First-principles data

B_Si (site 9 of 11) in trigonal GeSi11 (P3m1, No. 156) (1 out of 44) was studied in PET-OMat-S (machine-learned potential), where its energy of substitution equals 0.67 eV. Al_Ga (site 6 of 6) in monoclinic Ga6AsSb5 (Cm, No. 8) (1 out of 18) was studied in PET-OMat-S (machine-learned potential), where its energy of substitution equals 0.00 eV. Co substituting for Cr in CrTiN2 (P4/mmm) (1 in 8) was studied in MACE-MPA-0 (machine-learned potential), where its energy of substitution equals 1.34 eV. Cl substituting for O (site 1 of 3) in Mg2Zn3O5 (C2/m) (1 in 15) was studied in SevenNet-0+D3(BJ) (machine-learned potential), where its energy of substitution equals 3.67 eV. Cl_S (next to 3 In) in trigonal InGaSSe (P3m1, No. 156) (1 out of 8) was studied in revPBE+D3(BJ) (remark: doubtful: it includes the strain energy of another functional's geometry), where its energy of substitution equals 0.68 eV. Within GGA-PBE, P_N in zinc-blende AlN (1 out of 27) (remark: doubtful: it includes the strain energy of another functional's geometry) is found to have an energy of substitution of 4.07 eV. Within PBE+D3(BJ), Re_Mo in trigonal WMoS2Se2 (P3m1, No. 156) (1 out of 4) is found to have an energy of substitution of 1.78 eV. Within GGA-PBEsol, Si substituting for Al (next to 10 Al and 2 Ni) in NiAl3 (Cmmm) (1 in 24) is found to have an energy of substitution of 0.02 eV. Ga_Si in CrB-type CaSi (1 out of 16) was studied in PET-MAD-S 1.6 (machine-learned potential), where its energy of substitution equals 0.08 eV. B substituting for Ge in Si4GeC3 (P-43m) (1 in 4) was studied in RPBE (remark: doubtful: it includes the strain energy of another functional's geometry), where its energy of substitution equals -2.19 eV. Within PET-OMat-S (machine-learned potential), As_Si in cubic vanadium gallium silicide V6GaSi (Pm-3, No. 200) (1 out of 4) is found to have an energy of substitution of 0.09 eV. Within AM05, Al_Zn in monoclinic magnesium zinc oxide Mg2ZnO3 (P2/m, No. 10) (1 out of 8) (remark: doubtful: it includes the strain energy of another functional's geometry) is found to have an energy of substitution of -1.36 eV. Si_Ga (site 1 of 2) in trigonal gallium aluminum phosphide Ga2AlP3 (P3m1, No. 156) (1 out of 8) was studied in GGA-PBE (remark: doubtful: it includes the strain energy of another functional's geometry), where its energy of substitution equals 1.32 eV. Bi_Ta in hexagonal tantalum molybdenum sulfide TaMoS4 (P-6m2, No. 187) (1 out of 4) was studied in PET-OMat-S (machine-learned potential) (remark: doubtful: it includes the strain energy of another functional's geometry), where its energy of substitution equals 5.46 eV. Mg_Ti in rhombohedral ordered Zr0.5Ti0.5C (R-3m, No. 166) (1 out of 7) was studied in GGA-PBEsol, where its energy of substitution equals 4.63 eV. O substituting for Cl (site 2 of 4) in BaMgF2Cl2 (Cm) (1 in 8) was studied in SevenNet-0 (machine-learned potential), where its energy of substitution equals 1.85 eV.